Simulation summary

monoclinic Bi2SbSe5 (space group C2/m) by r2SCAN+rVV10 => volume per atom 28.3 Å3/atom